Q: What does rev-vdW-DF2//r2SCAN+rVV10 give for the etch step (*O)Si(OH)3 + H2O(g) + H2O(g) → *OH + H2O(g) + Si(OH)4(g) (H2O breaking the last Si-O back bond, with a second H2O as the proton's relay; once the site has reacted with 1 H2O) on amorphous SiO₂ with an OH coverage of 4.1 nm⁻² (at a site where one Si atom starts bonded to O at 1.61, O at 1.62, O at 1.63, O at 1.64 Å, 1.45 nm² cell) (remark: not checked against measurements; one patch of a glass that a learned potential made; one site of one small amorphous model; the surface is metastable, as it has a lower form)?
A: The co-adsorption energy of both molecules before reaction (negative if bound) is -1.28 eV, the reaction energy (from the separated reactants to the separated products) is 0.69 eV, the reaction energy (from the separated reactants to the separated products, at the best site found) is 0.61 eV, the reaction energy (from the separated reactants to the adsorbed products, before desorption) is -0.93 eV and the desorption energy of both gaseous products is 1.62 eV.